First-principles data

Formula	Symmetry	Case	Method	Result
Ni2GeSi	P21/m	-	WC	electronic density of states near the Fermi level (within about 0.2 eV) 0.319 states/eV per atom
1T-HfSe2	P-3m1, trigonal	2D sheet, 2-layer stack	rev-vdW-DF2	m_e* 0.32 m0